According to r2SCAN+U, Cs4KNiO4 (space group P21/c) has a cell volume per atom of 26 Å³/atom.